Simulation summary

Formula  System  Method  Remark  avg. cation Bader charge, cation layer no. 1 from surface, avg. of both faces [e]  avg. cation Bader charge, cation layer no. 2 from surface, avg. of both faces [e]
nonpolar o-phase (Pbcn) HfO<sub>2</sub> (010) film with 4 layers of metal ions and vacuum on both sides  indices defined for lattice constants 4.9, 5.7, 5.2 Å, nothing adsorbed  r2SCAN+rVV10  not checked against measurements  2.59  2.66